Computed values

PS2 [P21] was studied in DD-RSH-CAM+SOC, where its calculated band gap equals 2.76 eV.